Task: estimate the r²SCAN+rVV10 result for the reaction Al(SCH3)* + F* + CH3SH(g) → Al(SCH3)2* + HF(g) at a top Al atom (originally bonded to 5 F) on five-coordinate site of α-AlF3(01-12) (1.92 nm² cell) (remark: not checked against measurements; a state may be metastable).
Answer: ligand uptake energy (negative = exothermic) 1.14 eV

Q: What does rev-vdW-DF2//r²SCAN+rVV10 give for the reaction Hf(NH2)* + F* + NH3(g) → Hf(NH2)2* + HF(g) at a top Hf atom (originally bonded to already come out onto the surface, 6.3 Å from its site, and has 6 F) on surface-fluorinated monoclinic HfO2(-111) (F coverage: 18.3 atoms/nm²) (in a rebuilt form of the surface, 1.31 nm² cell) (remark: not checked against measurements; the surface has many rebuilt forms, and lower ones may exist; the surface is metastable, as it has a lower form)?
A: The ligand uptake energy (negative = exothermic) is 0.94 eV.

Task: estimate the rev-vdW-DF2//r²SCAN+rVV10 result for the reaction Ni(tfac)* + Cl* + Htfac(g) → Ni(tfac)2* + HCl(g) (tfac = trifluoroacetylacetonate) at a top Ni atom (originally bonded to 5 Cl) on (10-14) facet of NiCl2 (1.44 nm² cell) (remark: not checked against measurements).
Answer: ligand uptake energy (negative = exothermic) 0.33 eV

Q: What does r²SCAN+rVV10 give for the reaction Sc* + F* + H(Me2amd)(g) → Sc(Me2amd)* + HF(g) (Me2amd = N,N'-dimethylacetamidinate) at a top Sc atom (originally bonded to 5 F) on ScF3(100) at its fivefold site (1.62 nm² cell) (remark: not checked against measurements)?
A: The ligand uptake energy (negative = exothermic) is -0.22 eV.

Q: What does r²SCAN+rVV10 give for the reaction Al(HCOO)2* + F* + HCOOH(g) → Al(HCOO)3* + HF(g) at a top Al atom (originally bonded to 2 O and 2 F) on a-Al2O3 surface, F surface density 7.2 nm⁻² (1.11 nm² cell) (remark: not checked against measurements; a state may be metastable; one patch of a glass that a learned potential made; the surface is metastable, as it has a lower form)?
A: The ligand uptake energy (negative = exothermic) is -0.22 eV.

Q: What does ωB97M-V//r²SCAN+rVV10 give for the reaction Hf(C2H5)2* + F* + C2H6(g) → Hf(C2H5)3* + HF(g) at a top Hf atom (originally bonded to 6 F) on (100) facet of HfF4 (1.52 nm² cell) (remark: not checked against measurements)?
A: The ligand uptake energy (negative = exothermic) is 3.00 eV.

Task: estimate the rev-vdW-DF2//r²SCAN+rVV10 result for the reaction Hf(OCH3)2* + F* + Si(CH3)3(OCH3)(g) → Hf(OCH3)3* + SiF(CH3)3(g) at a top Hf atom (originally bonded to already come out onto the surface, 6.3 Å from its site, and has 6 F) on fluorinated monoclinic HfO2(-111), with 18.3 F per nm² (in a rebuilt form of the surface, 1.31 nm² cell) (remark: not checked against measurements; includes a rearrangement of the surface; the surface has many rebuilt forms, and lower ones may exist; the surface is metastable, as it has a lower form).
Answer: ligand uptake energy (negative = exothermic) -0.32 eV

Task: estimate the ωB97M-V//r²SCAN+rVV10 result for the reaction Ga* + F* + H(Me2amd)(g) → Ga(Me2amd)* + HF(g) (Me2amd = N,N'-dimethylacetamidinate) at a top Ga atom (originally bonded to 3 F and 2 O) on surface-fluorinated β-Ga2O3(010), 11.6 F nm⁻² (1.37 nm² cell) (remark: not checked against measurements; the surface is metastable, as it has a lower form).
Answer: ligand uptake energy (negative = exothermic) -1.43 eV

Q: What does HSE06-D3(BJ)//r²SCAN+rVV10 give for the reaction Hf(C2H5)* + F* + C2H6(g) → Hf(C2H5)2* + HF(g) at a top Hf atom (originally bonded to 6 F) on HfF4 (amorphous) (1.39 nm² cell) (remark: not checked against measurements; one site of one small amorphous model)?
A: The ligand uptake energy (negative = exothermic) is 2.26 eV.

Q: What does HSE06-D3(BJ)//r²SCAN+rVV10 give for the reaction Ti* + CH3COOH(g) → Ti(CH3COO)* + H* (on O) at a top Ti atom (originally bonded to 5 O) on bare rutile TiO2(110) (1.15 nm² cell) (remark: not checked against measurements; sensitive to the slab's thickness)?
A: The ligand uptake energy (negative = exothermic) is -2.24 eV.

Q: What does ωB97M-V//r²SCAN+rVV10 give for the reaction Zn* + F* + CH3SH(g) → Zn(SCH3)* + HF(g) at a top Zn atom (originally bonded to 4 F and 1 O) on fluorinated (10-10) facet of wurtzite-phase ZnO carrying 11.9 F per square nanometre (1.34 nm² cell) (remark: not checked against measurements; the surface is metastable, as it has a lower form)?
A: The ligand uptake energy (negative = exothermic) is -0.60 eV.

Task: estimate the ωB97M-V//r²SCAN+rVV10 result for the reaction Zr* + THF(g) → Zr(THF)* at a top Zr atom (originally bonded to 6 F) on β-ZrF4(100) surface (1.54 nm² cell) (remark: not checked against measurements).
Answer: ligand uptake energy (negative = exothermic) -1.68 eV